First-principles data

| formula | symmetry | system | theory | result |
|---|---|---|---|---|
| ScCa₂S₃ | #164 | (101̄2) face | r²SCAN | surface energy 0.6 J/m² |
| BaSbTe₃ | #19 | (010) face | r²SCAN | ionization energy 4.9 eV |
| SnPbCa₂TeSe₃ | #47 | - | r²SCAN | formation energy -1.3 eV per atom |
| Bi₄Te₅Se | #10 | - | rev-vdW-DF2 | density 7.60 g/cm³; energy above competing phases 4 meV/atom |